With rev-vdW-DF2, we obtain for H6S2IBr (R3m) a bulk elastic modulus of 14 GPa.
With MACE-MPA-0 (machine-learned potential), we obtain for monoclinic Cd2PSb3Si2 (C2) (remark: without LO-TO splitting) a maximum zone-center phonon frequency (no LO-TO splitting) of 351 cm^-1.
With PET-MAD-S 1.6 (machine-learned potential), we obtain for tetragonal magnesium selenide (MgSe) (P42/mnm) (+3.38% [001]/[110] shear strain) a κl,avg (300 K) of 9.206 W/(m·K), a κL perpendicular to c at 300 K of 8.149 W/(m·K), a c-axis component of the lattice thermal conductivity tensor at 300 K of 11.32 W/(m·K) and a directionally averaged lattice thermal conductivity at 300 K without isotope scattering of 9.630 W/(m·K).
With vdW-DF3-opt1, we obtain for cubic O3PbTa (Pm-3m) a bulk elastic modulus of 203 GPa.
Calculations on tetragonal AgGa2KS4 (I-42m) with evGW0@r2SCAN yield a theoretical energy band gap of 2.57 eV.
Calculations on tetragonal ordered CdS0.8Te0.2 (I-4) with Stillinger-Weber (force field) yield a G_VRH of 35.42 GPa, a VRH Young's modulus of 88.00 GPa, a C11 of 99.92 GPa, a C12 of 33.28 GPa, a C13 of 37.29 GPa and a C33 of 96.32 GPa.
Calculations on Mg3Sc3Rh2 (P-62m) with PBEsol yield an intrinsic resistivity at 300 K of 37.9 μΩ·cm.
With BLYP, we obtain for orthorhombic AgSnZnZr (Pmmm) a N(E) within ~0.2 eV of EF of 0.357 states/eV per atom and an avg. Fermi velocity vF of 6.216 10⁵ m/s.
With PBEsol, we obtain for hexagonal Al3Ca3IrSi2 (P-62m) a bulk elastic modulus of 81 GPa.
Calculations on LiNbRhGa (F-43m) with PET-MAD-S 1.6+D3(BJ) (machine-learned potential) yield a bulk elastic modulus of 160 GPa.
Calculations on orthorhombic selenium dioxide (SeO2) (Aea2) with PBEsol+D3(BJ) yield a formation energy from the elements of -0.60 eV/atom. Measurements on SeO2 (P42/mbc) find a formation enthalpy of -225.4 kJ/mol, or -0.7787 eV/atom (298 K).
With PBEsol, we obtain for rhombohedral AsCsSTe (R3m) a formation energy from the elements of -0.48 eV/atom.
Calculations on orthorhombic Ge2N4Si (Imma) with PBEsol yield a volume of 9.4 Å^3/atom.
With r2SCAN, we obtain for Mg2Cd3HgTe6 (P3m1) a lowest optical phonon frequency at Γ (imaginary shown as negative) of 16.62 cm^-1, a κl,avg (300 K) of 2.301 W/(m·K) and a directionally averaged lattice thermal conductivity at 300 K without isotope scattering of 2.339 W/(m·K).
With PET-MAD-S 1.6 (machine-learned potential), we obtain for ZrAu5P (P4/mmm) a G_VRH of 12.50 GPa, a VRH Young's modulus of 36.20 GPa, a C11 of 124.4 GPa, a C12 of 115.7 GPa, a C13 of 100.1 GPa and a C33 of 161.6 GPa.
Calculations on orthorhombic manganese telluride (MnTe) (Cmc21) (biaxially strained by +2.4% in the (100) plane) with DD-RSH-CAM yield a maximum local spin moment of 4.651 μ_B. As measured, unstrained MnTe (NiAs type, P63/mmc) has an ordered moment of 5 μB (for Mn).
Calculations on rhombohedral CHfNb (R3m) with PBEsol yield a formation energy from the elements of -0.61 eV/atom.
Calculations on tetragonal AgCu2I4 (I-4) with HSE06 yield a formation energy from the elements of -0.36 eV/atom.
With PBEsol, we obtain for Cu2CaSiS3Se (Cm) a formation energy from the elements of -0.85 eV/atom.
With PBEsol, we obtain for rhombohedral Br2HK (R-3m) (uniaxial strain ∥ [1-100]: -2.4%) (remark: without LO-TO splitting) a maximum zone-center phonon frequency (no LO-TO splitting) of 976 cm^-1.
With r2SCAN, we obtain for rhombohedral AuF6Rb (R-3m) a theoretical smallest direct gap of 2.828 eV.
Calculations on tetragonal PdTa2Zn2Zr (I4mm) with HSE06 yield a N(E) within ~0.4 eV of EF of 0.642 states/eV per atom.
With SCAN, we obtain for Zr2InAl (P4/mmm) (+1% biaxial strain in the (100) plane, other dimensions held) a N(E) within ~0.2 eV of EF of 0.620 states/eV per atom, an avg. Fermi velocity vF of 4.326 10⁵ m/s, an energy relative to the unstrained structure of 2.903 meV per atom and an average of the two in-plane principal stresses (tension taken as positive) of 2.421 GPa.
Calculations on tetragonal BrO4Y3 (P4/mmm) with optB86b-vdW yield a formation energy from the elements of -3.48 eV/atom.